First-principles data

| Crystal | Symmetry | Case | Theory | Remark | Theoretical bandgap energy [eV] | observed |
|---|---|---|---|---|---|---|
| Ti₂AlN MAX phase | - | -1% uniaxial strain along [1-100] | DFT (PBEsol) | - | 0.00 | unstrained Ti2AlN (MAX phase, P63/mmc): band gap = 0 eV (a metal, no gap) |
| Zr₂TiS₃H₃I₃ | #8 | on the lattice of Zr2TiS3H3Br3 | DFT-LDA | - | 0.87 | - |
| TaIr₂Cu | #123 | - | hybrid DFT (HSE06) | - | 0.00 | - |
| Cs4BaSr3Bi4 | I-42m | +0.8% biaxial strain in the (001) plane | DFT (PBEsol) | - | 0.67 | - |
| ZnYSn2 | P4/mmm | on the lattice of MgYSn2 | hybrid DFT (HSE06) | - | 0.00 | - |
| BSi₂As | #122 | at 4.5 GPa | DFT (PBEsol) | - | 0.00 | - |
| Cd2MnSe3 | P63mc | - | hybrid DFT (HSE06) | not the ground state | 1.43 | - |
| Ga₃AlSb₄ | #115 | - | hybrid DFT (HSE06) | - | 1.02 | - |
| TiN₂O₆F₂ | #147 | - | MS1 | - | 3.25 | - |
| Ba₄SbICl₄ | #8 | - | DFT (PBEsol) | - | 1.52 | - |
| RaSrSTe | #160 | on the lattice of BaSrSTe | DD-PBE0 | - | 2.79 | - |
| ZrPt2S3Se3 | P3m1 | - | HISS | - | 0.87 | - |
| In₂Al₃As₂Sb₃ | #160 | -1.5% biaxial strain in the (0001) plane | GW (G₀W₀@r2SCAN) | - | 1.21 | - |
| Ba₄SrAu₂S₇O | #8 | +1.5% biaxial strain in the (100) plane | hybrid DFT (HSE06) | - | 1.12 | - |
| BeMg₃SeTeS₂ | #8 | -0.8% uniaxial strain along [010] | hybrid DFT (HSE06) | - | 3.39 | - |
| NaMgBO3 | P-1 | - | hybrid DFT (HSE06) | - | 5.91 | - |